DFT results

compound; space group; functional; result
trigonal Mg6Ir2O9; P-31m; r²SCAN; volume 10.0 Å³ per atom
monoclinic Co3Ni2Pd; C2/m; r²SCAN; magnetic moment 1.24 μB per atom
rhombohedral ordered K2Hg0.5Cd0.5Te(02-21) slab; R-3m; r2SCAN+rVV10; surface energy 0.33 J/m²
cubic Ba2Sr2As3(1 0 0) slab; I2_13; r²SCAN; surface energy 0.38 J/m²